At the rev-vdW-DF2 level, monoclinic Ge$_5$Sn$_3$Te$_8$ in Cm (remark: doubtful: the cell and its end members may not have kept one structure) shows an E$_{mix}$ (ref. SnTe and GeTe, both Pnma) of 28.93 meV per atom.